Calculated properties

HSE06@PBE gives the (001) facet of Ge2 Mg6 Si1 (Immm, orthorhombic) (20.2 Å slab) (remark: doubtful: the step to a band edge, which was taken from another method's bands, may not hold here) a calculated energy band gap of 0.7 eV.
DFT (r2SCAN) gives the (010) facet of Ag4 C1 Ge1 S6 (Cm, monoclinic) (5.9 Å slab) an electron affinity χ of 4.6 eV.
DFT-PBEsol predicts that the (010) facet of marcasite FeTe₂ (12.3 Å slab) (remark: doubtful) has a density of states within about 0.2 eV of the Fermi energy of 0.741 states/eV per atom.
r2SCAN+D3(BJ) predicts that a free-standing 2D crystal of ordered PtS₀.₅Se₁.₅ (P2/m, monoclinic) (1 ML) has an electron affinity χ of 4.4 eV.
DFT-PBEsol gives ordered AlAs₀.₃₇₅P₀.₁₂₅Sb₀.₅ (I4̄m2, tetragonal) an electron effective mass of 0.15 m_e.
GFN1-xTB (tight binding) predicts that diamond-cubic Ge (Fd-3m) has a polycrystalline shear modulus in the Voigt-Reuss-Hill approximation of 29.68 GPa, an aggregate Young's modulus Y (VRH) of 78.04 GPa, an elastic constant C11 of 102.0 GPa, an elastic constant C12 of 54.13 GPa, an elastic constant C44 of 34.26 GPa and a Poisson's ratio (Voigt–Reuss–Hill average) of 0.315. In the lab, it shows a shear modulus of 53.82 GPa (298 K, quasi-isotropic), a Young's modulus of 133 GPa (polycrystal, 298 K), a C11 of 128.4 GPa (diamond, 298 K), a C12 of 48 GPa (diamond), a C44 of 67.1 GPa (diamond structure) and a Poisson's ratio of 0.27 (298 K).
DFT-PBEsol gives the (010) facet of ordered CdSe₀.₂Te₀.₈ (R3m, rhombohedral) (6.9 Å slab) (remark: doubtful: it includes the strain energy of another functional's geometry) a surface formation energy of 0.3 J m-2.
revPBE+D3(BJ) predicts that a free-standing 2D crystal of Mg1 O3 Sn2 (Cmc2₁, orthorhombic) (1 ML) (remark: doubtful: it includes the strain energy of another functional's geometry) has a formation enthalpy of -1.5 eV atom⁻¹.
DFT-PBE predicts that Cl incorporated on the S sublattice (next to 3 Cu and 1 Ga) in Cu1 Ga1 S2 (Cm, monoclinic) (-1% (101̄0) epitaxial strain, dopant fraction 1/16) has a unit-cell parameter a of 6.733 Å, a b lattice parameter of 3.762 Å, a c-axis lattice parameter of 6.166 Å, an average nearest-neighbor distance at the 4-coordinate dopant site of 2.483 Å and a ΔV/V (per-atom volumes) of 1.322 %.
HSE06@PBE predicts that the (010) surface of B4N3P (Cm) (6.8 Å film) has a valence band maximum below the vacuum level of 6.2 eV.
BLYP predicts that C substituting for B in Pd3B (Pnma) (12.5% C) has a density of states within about 0.4 eV of the Fermi energy of 0.385 states/eV per atom.
DFT-PBE gives the (010) facet of Cl4 Mn1 Na2 (Pbam, orthorhombic) (18.1 Å slab) an average distance from each atom to its closest neighbor of 2.593 Å, a film thickness (nucleus to nucleus) of 16.68 Å and a closest atom–atom distance of 2.447 Å.